r2SCAN gives Sc3ZnN in Imma a reflectance (450 nm) of 45 %, a reflectance (550 nm) of 47 %, a reflectance (633 nm) of 44 % and a reflectance (650 nm) of 44 %.

r2SCAN predicts that PrAuPb in No. 194 has a reflectance (450 nm) of 46 %, a reflectance (550 nm) of 47 %, a reflectance (633 nm) of 53 % and a reflectance (650 nm) of 55 %.

r2SCAN+rVV10 predicts that CaGeBi in No. 63 has a reflectance (450 nm) of 50 %, a reflectance (550 nm) of 48 %, a reflectance (633 nm) of 58 % and a reflectance (650 nm) of 59 %.

r2SCAN gives Au2Zn2Al in No. 59 a reflectance (450 nm) of 57 %, a reflectance (550 nm) of 75 %, a reflectance (633 nm) of 81 % and a reflectance (650 nm) of 82 %.

r2SCAN predicts that Sc2Zr3TaN6 in No. 12 has a reflectance (450 nm) of 66 %, a reflectance (550 nm) of 87 %, a reflectance (633 nm) of 90 % and a reflectance (650 nm) of 91 %.

r2SCAN predicts that Hf4Rh5Ir in No. 12 has a reflectance (450 nm) of 47 %, a reflectance (550 nm) of 51 %, a reflectance (633 nm) of 54 % and a reflectance (650 nm) of 54 %.

r2SCAN gives Mg2NiPdGe2 in Ibam a reflectance (450 nm) of 35 %, a reflectance (550 nm) of 50 %, a reflectance (633 nm) of 51 % and a reflectance (650 nm) of 51 %.

r2SCAN+rVV10 predicts that PdAu2Bi4 in No. 166 has a reflectance (450 nm) of 63 %, a reflectance (550 nm) of 68 %, a reflectance (633 nm) of 70 % and a reflectance (650 nm) of 70 %.

r2SCAN gives MgPd2PtB in No. 123 a reflectance (450 nm) of 54 %, a reflectance (550 nm) of 65 %, a reflectance (633 nm) of 62 % and a reflectance (650 nm) of 61 %.

r2SCAN gives TiCoPdAl in No. 216 a reflectance (450 nm) of 49 %, a reflectance (550 nm) of 49 %, a reflectance (633 nm) of 50 % and a reflectance (650 nm) of 49 %.

r2SCAN gives La2MgSi3 in No. 69 a reflectance (450 nm) of 44 %, a reflectance (550 nm) of 44 %, a reflectance (633 nm) of 42 % and a reflectance (650 nm) of 43 %.

r2SCAN gives Li2Cd5O5 in No. 12 a reflectance (450 nm) of 21 %, a reflectance (550 nm) of 22 %, a reflectance (633 nm) of 19 % and a reflectance (650 nm) of 19 %.